Formula & Space group & System & Method & Remark & Result & measured \\
\hline
Sc$_3$GeTe$_2$ (010) & C2/c, monoclinic & 12.0 Å film & SOGGA & - & work function 3.57 eV & - \\
PdPb2 & I4/mcm & - & r²SCAN & - & energy of formation -0.23 eV/atom & - \\
tin(II) monofluorophosphate (SnPO$_3$F) & P2$_1$/c, monoclinic & 2D slab, 1 layer & LDA & - & computed band gap 3.78 eV & - \\
2H-NbS2 & P63/mmc & I substituting for S, 1 in 16 & r2SCAN+rVV10 & - & substitution energy 0.03 eV & - \\
Be2Y2SiO7 & P-421m & - & HISS & - & computed widest gap near the Fermi level 7.918 eV; computed gap between filled and empty levels 7.918 eV & - \\
Ba$_6$PtS$_5$ & C2/m, monoclinic & $\mathrm{P_{S}}$ defect (site 3 of 3), 1 in 15 & r²SCAN & - & substitution energy 3.44 eV & - \\
BaCa$_3$Pd & I4mm, tetragonal & - & r²SCAN & - & energy of formation -0.30 eV/atom & - \\
RuCu8 & I4/mmm & - & r²SCAN & - & density 9.563 g/cm³; mean distance to the nearest neighbour 2.520 Å; lattice constant a 7.644 Å; lattice constant c 3.622 Å; mean distance from Cu to its 12 nearest neighbours 2.550 Å & - \\
ordered Cd$_{0.5}$Zn$_{0.5}$S (110) & I$\bar{4}$2d, tetragonal & 6.0 Å film & HSE06 & - & computed band gap 3.08 eV & - \\
Ta$_5$Mo$_4$Ni & P4/mmm, tetragonal & - & BEEF-vdW & - & density of states within about 0.2 eV of the Fermi level 0.803 states/eV per atom & - \\
CaPdIn2 & - & (001) film, about 8 Å thick, with Sn for the outermost In & PBEsol & - & density of states within about 0.2 eV of the Fermi level 0.738 states/eV per atom & - \\
MgV$_2$ZrO$_6$ & R3, rhombohedral & neutral $\mathrm{Va_{O}}$ defect (site 2 of 2), 40-atom cell & HSE06 & - & computed gap between filled and empty levels 1.029 eV; net spin moment of the cell 16 μB; largest spin moment on one atom 1.756 μB & - \\
V$_2$Pd$_3$ (001) & Cmcm, orthorhombic & 6.5 Å film & r²SCAN & - & mean distance to the nearest neighbour 2.635 Å; distance between the film's outermost nuclei 4.522 Å; shortest distance between two atoms 2.603 Å & - \\
rhombohedral barium bismuthate & - & $\mathrm{Y_{Ba}}$ defect, 1 in 6 & PBEsol & - & substitution energy -1.55 eV & - \\
zirconium tetrafluoride (ZrF$_4$) & P2$_1$/c, monoclinic & (001) surface, 15.3 Å film & PBEsol & - & computed band gap 4.90 eV & - \\
Ti$_3$AlC & C2/m, monoclinic & - & r2SCAN+D3(BJ)+SOC & - & density of states within about 0.4 eV of the Fermi level 0.632 states/eV per atom & - \\
Mg$_2$ScAu$_4$Al & R$\bar{3}$m, rhombohedral & neutral $\mathrm{Sc_{Mg}}$ defect, 32-atom cell, from the pure elements & PBEsol & - & defect formation energy -0.57 eV & - \\
iron diboride (FeB$_2$) & P6$_3$/mmc, hexagonal & (10$\bar{1}$0) surface, 9.6 Å film & AM05 & - & computed band gap 0.00 eV & - \\
VW$_4$Si$_{10}$ (001) & Fmmm, orthorhombic & 11.3 Å film & N12 & - & density of states within about 0.2 eV of the Fermi level 0.521 states/eV per atom & - \\
Nb$_8$Mn (100) & I4/mmm, tetragonal & 9.7 Å film & optPBE-vdW & - & density of states within about 0.2 eV of the Fermi level 1.137 states/eV per atom & - \\
HfRuNiSi$_2$ & I$\bar{4}$m2, tetragonal & neutral $\mathrm{Ni_{Hf}}$ defect, 25-atom cell, from the pure elements & BEEF-vdW & doubtful: it includes the strain energy of another functional's geometry & defect formation energy 2.76 eV & - \\
RuAl6Si2 & P-62m & - & r²SCAN & - & lattice constant a 6.737 Å; lattice constant c 3.609 Å; density 3.736 g/cm³; mean distance to the nearest neighbour 2.535 Å; shortest distance between two atoms 2.515 Å & - \\
Sn4SeS3 & Cm & - & M06-SX & - & onset of strong absorption (10 per μm) 1.839 eV; reflectance at 589 nm 51.02 %; refractive index at 589 nm 5.643; extinction coefficient at 589 nm 1.400; refractive index at 193 nm 1.138; extinction coefficient at 193 nm 2.356 & - \\
ZrRhGa & Amm2, orthorhombic & - & PBEsol & - & density of states within about 0.4 eV of the Fermi level 0.724 states/eV per atom & - \\
gamma-Nb$_4$N$_3$ & I4/mmm, tetragonal & $\mathrm{Pb_{Nb}}$ defect (5-fold site), 12.5% Pb & PBEsol & - & lattice constant a 4.475 Å; lattice constant c 8.585 Å; mean distance from the doped site to its 5 nearest neighbours 2.494 Å; change in volume per atom 5.266 % & - \\
Pb$_2$HgS$_3$ (001) & C2/m, monoclinic & 12.0 Å film & PBEsol & - & electron affinity 3.95 eV & - \\
NiTeO4 & P21/c & F substituting for O (next to 2 Ni and 1 Te), 1 in 24 & HSE06 & - & computed gap between filled and empty levels 0.782 eV; net spin moment of the cell 1 μB; largest spin moment on one atom 1.763 μB & - \\
NaSrLaF$_6$ & P3, trigonal & neutral $\mathrm{H_{i}}$ defect, 27-atom cell, from the pure elements & PBEsol & - & defect formation energy 2.62 eV & - \\
copper indium sulfide (CuInS$_2$) & Pna2$_1$, orthorhombic & (010) surface, 7.7 Å film & r2SCAN+D3(BJ) & - & ionization energy 5.28 eV & CuInS2 (I-42d): ionisation energy = 5.05 eV \\
VCo$_3$Se$_4$ & P$\bar{4}$3m, cubic & $\mathrm{As_{Se}}$ defect, 12.5% As & LDA & - & computed gap between filled and empty levels 0.000 eV & - \\
VPd$_{12}$Ag$_3$ & P4/mmm, tetragonal & neutral $\mathrm{Va_{Ag}}$ defect (site 2 of 2), 32-atom cell, from the pure elements & SevenNet-0 (machine-learned potential) & - & defect formation energy 1.16 eV & - \\
hafnium oxide (HfO$_2$) & - & (110)-oriented film, about 11 Å thick & HSE06 & - & computed smallest direct gap 5.326 eV & - \\